According to HSE06, the (010) surface of MgTi11O20 (Cm) (ending in Ti2O2 over 2 O, from the bulk band edges) has an EA of 1.22 eV.

At the r2SCAN level, a (100)-oriented clinopyroxene ZnSiO3 surface (outermost layer a half-occupied layer of Zn, subsurface 2 O, from the bulk band edges) shows an EA of 2.30 eV.